{"compound": "diamond cubic Si", "space_group": "Fd-3m", "system": "interstitial Hf, charge +1, spin 3/2, about Td symmetry, nucleus: Si with 4 Si at 2.32 to 2.46 Å and 1 Hf at 2.52 Å, 2.52 Å from the atom with the most spin, mean of 4 alike", "method": "DD-PBE0 on HSE06 geometries", "remark": "the isotropic part lacks core polarization", "isotropic part of the ²⁹Si hyperfine tensor [MHz]": -10.4, "axial component b of the ²⁹Si hyperfine tensor (A∥ = a + 2b) [MHz]": -0.62}
{"compound": "α-quartz SiO2", "space_group": "P3221", "system": "C on O's site next to Ga on Si's site, charge 0, spin 1/2, about C1 symmetry, nucleus: Si with 3 O at 1.61 to 1.62 Å and 1 C at 1.83 Å, 1.83 Å from the atom with the most spin", "method": "DFT-HSE06", "remark": "the isotropic part lacks core polarization", "isotropic part of the ²⁹Si hyperfine tensor [MHz]": 47.7, "axial component b of the ²⁹Si hyperfine tensor (A∥ = a + 2b) [MHz]": -3.37}
{"compound": "4H-silicon carbide", "space_group": "P6₃mc, #186", "system": "defect pair of fluorine replacing carbon and a carbon vacancy defect, 4H polytype, charge 0, spin 1/2, on the quasi-cubic site of C and the quasi-cubic site of C, about C1 symmetry, nucleus: Si with 4 C at 1.88 to 1.92 Å, 3.11 Å from the atom with the most spin", "method": "DD-PBE0 on HSE06 geometries", "remark": "the isotropic part lacks core polarization", "isotropic part of the ²⁹Si hyperfine tensor [MHz]": -59.7, "axial component b of the ²⁹Si hyperfine tensor (A∥ = a + 2b) [MHz]": -1.57}
{"compound": "β-silicon nitride", "system": "arsenic replacing nitrogen, charge -3, spin 1/2, on the N site with 3 Si at a mean 1.74 Å, about C1 symmetry, nucleus: Si with 3 N at 1.80 to 1.98 Å and 1 As at 2.28 Å, 2.28 Å from the atom with the most spin", "method": "PBEsol on HSE06 geometries", "remark": "this charge is never the stable one; the isotropic part lacks core polarization", "isotropic part of the ²⁹Si hyperfine tensor [MHz]": -161, "axial component b of the ²⁹Si hyperfine tensor (A∥ = a + 2b) [MHz]": -11.3}